Formula; Symmetry; System; Theory; Remark; Substitution energy E_sub [eV]
NiCoHfSi3; R3m, rhombohedral; Al on the Ni site, sublattice concentration 1/4; SevenNet-l3i5 (machine-learned potential); -; 0.34
Al2CuNi; Fm-3m, cubic; Au on the Cu site, sublattice concentration 1/8; HSE06; doubtful: it includes the strain energy of another functional's geometry; 0.24